LC-ωPBE-D3(BJ)/SMD//B3LYP-D4 gives H3PO4-assisted aqueous Si–N bond hydrolysis at SiF2-NH in the cyclic silicon nitride cluster model SiF2NH(SiH2NH)3 (with 3 extra explicit water molecules and 1 M etchant, via an associative route) (remark: this method missed its lab check) a Gibbs energy of the seventh intermediate relative to the separated reactants (adduct, 25 °C) of 1.1 kJ/mol, a Gibbs energy of the eighth transition state relative to the separated reactants (H transfer, 25 °C) of 4.7 kJ/mol, a Gibbs energy of the eighth intermediate relative to the separated reactants (adduct, 25 °C) of -4.6 kJ/mol, a Gibbs energy of the ninth transition state relative to the separated reactants (Si-N breaks, 25 °C) of 20.0 kJ/mol and a Gibbs energy of the product complex relative to the separated reactants (25 °C) of -43.2 kJ/mol.